Crystal  Space group  Case  Method  Remark  Result
Si2N2O  Cmc2_1  pair made of an aluminum-for-silicon substitution and a vacancy on the nitrogen sublattice, charge +1, spin 1/2, about C1 symmetry, nucleus: Si with 1 O at 1.59 Å and 2 N at 1.69 Å, 3.12 Å from the atom with the most spin  PBEsol on HSE06 geometries  this charge is never the stable one; not fully relaxed  net spin on the atom (in its Voronoi cell) 0.255 electrons
Ru(0001), with a quarter layer of O in hcp hollows (2×2)  -  reaction Ru(dmbd)(CO)3 → C9H9O3Ru* + H* (by C-H scission, on the surface's metal atoms; Ru(dmbd)(CO)3 = tricarbonyl(2,3-dimethylbutadiene)ruthenium), 1.01 nm² cell  r²SCAN+rVV10  this method missed its lab check on barriers  activation barrier (from the adsorbed state) 1.79 eV; transition-state energy (relative to the separated reactants) -1.94 eV
pristine Cu(111)  -  ordered monolayer of the carboxylic acid C9H18O2 (R-COOH → RCOO* + ½ H2, R = octyl)  optB88-vdW on rev-vdW-DF2 geometries  this kind of calculation missed its lab check  packing density with the lowest energy per molecule (out of 3.64, 4.55 and 5.21) 4.55 molecules/nm²
4H-SiC(0001), otherwise H-terminated  -  reaction SiH2(g) → SiH2* (addition to dangling bonds; the Si atom bridges the two sites) at two neighbouring top atoms (bare Si and bare Si), lateral cell area of 0.98 nm²  RPBE//r²SCAN+rVV10  not checked against measurements; a structure isn't fully relaxed; its electronic state is in doubt  reaction energy (from the separated reactants to the product) -3.69 eV
gaseous RuMe3  -  name: trimethylruthenium  ωB97X-D3(BJ)  -  zero-point energy 2.905 eV
reaction of adsorbed SiI with adsorbed H to give adsorbed HI and adsorbed Si on the (100) surface of CoSi terminated by both Co and Si  -  -  RPBE//rev-vdW-DF2  the saddle is mainly another motion than the bond's breaking  activation barrier from the separately adsorbed reactants 1.14 eV
(111)B-oriented InAs with a clean 2×2 surface  -  reaction H2S(g) → SH* + H* (dissociative adsorption) at two atoms of one trimer (bare As and bare As), lateral cell area of 1.92 nm²  transition-state theory on r²SCAN+rVV10  this method missed its lab check on barriers  log10 of the rate of crossing the barrier in s⁻¹ (from the gas at 1 Torr, per free site, 400 °C) -7.6; log10 of the rate of crossing the barrier in s⁻¹ (from the gas at 1 Torr, per free site, 550 °C) -5.6; log10 of the rate of crossing the barrier in s⁻¹ (from the gas at 1 Torr, per free site, 700 °C) -4.3; log10 of the rate constant of crossing the barrier in s⁻¹ (from the adsorbed state, 400 °C) 0.1
HfZrO4  Pc  pair made of a strontium-for-hafnium substitution and hydrogen at an interstitial site, polar orthorhombic phase, Hf and Zr in alternate (001) planes, charge -1, C1 symmetry, local vibrational mode: the 2nd highest of 2, a bend or wag of H across its bond to O  r2SCAN meta-GGA  -  isotope shift of the harmonic wavenumber (¹⁸O in place of ¹⁶O at an O 0.97 Å from the defect's H) -2.0 cm-1
the Ta vacancy on Si-terminated CuAl2-type Ta2Si(211)  -  ideal cut  DFT (PBEsol)  the same calculation in r2SCAN missed its lab check on pure metals' adatoms; another, rearranged cut of this plane is lower; this ideal face wouldn't be stable in equilibrium  migration barrier (along [-111]) 1.66 eV; activation energy of diffusion, formation plus migration (along [-111], stoichiometric crystal at 300 °C) 1.89 eV; migration barrier (across [-111]) 3.17 eV; activation energy of diffusion, formation plus migration (across [-111], stoichiometric crystal at 300 °C) 3.41 eV
net reaction MoI4(g) + 2H2(g) = Mo(s) + 4HI(g)  -  -  ωB97M(2) with measured sublimation enthalpies  the same calculation in ωB97M-V missed its lab check  reaction enthalpy at 298 K 0.37 eV
interstitial N at the coincidence interface of C54 TiSi2(001) with Ta-terminated WC-type TaN(0001)  -  one solute atom per 1.38 nm², matched at 7:19 surface cells, rotated by 4.2°, TaN strained by -1.2% and -1.8%, with a the shortest axis and c the longest  r2SCAN meta-GGA  not checked against measurements; an idealized interface, with no sites tried inside the TaN; the host has moments that may be an artifact; the conductor would break within itself first  free-surface segregation energy from an interstitial site in bulk TiSi2 (negative if bound) (solute on the TiSi2 fracture surface) -2.44 eV
gaseous NiCl2(py)⁺  -  cation of: dichloro(pyridine)nickel  ωB97M-V//ωB97X-D3(BJ)  a ground state's spin is unsure; spin-contaminated  ground-state spin multiplicity 2